Within SevenNet-0 (machine-learned potential), titanium niobium oxide (TiNbO₄) [P2₁/c, #14] is found to have a bulk modulus of 250 GPa.
Within PBE+D3(BJ), wurtzite aluminum arsenide [P6₃mc, #186] (+3% biaxial strain in the (0001) plane) is found to have an energy relative to the unstrained cell of 19.61 meV/atom and a mean in-plane stress, positive in tension of 4.430 GPa.
Within rev-vdW-DF2, GeZrO3 [I4/m] is found to have a lattice constant a of 12.79 Å, a lattice constant c of 3.898 Å, a density of 4.411 g/cm³, a mean distance to the nearest neighbour of 1.929 Å, a shortest distance from Zr to its first shell of neighbours of 1.941 Å and a longest distance from Zr to its first shell of neighbours of 2.056 Å.
Within DFT-LDA, CdSn2ZnO4 [P4mm] (at 1.5 GPa) is found to have a hole mass (harmonic mean over directions) of 1.094 m_e.